Simulation summary

When Y3Ni4As4 in Immm is calculated with hybrid DFT (HSE06) (remark: doubtful: it includes the strain energy of another functional's geometry), the energy of formation is -1.10 eV/atom.
We ran DFT (r2SCAN) on KBeP in P63/mmc and found that its energy of formation is -0.56 eV/atom.
We ran DFT (r2SCAN) on L21 ZrCo2Ga and found that its energy of formation is -0.44 eV/atom.
We ran PET-MAD-S 1.6 (machine-learned potential) on BaSrTiS4 in P21/m and found that its energy of formation is -2.14 eV/atom.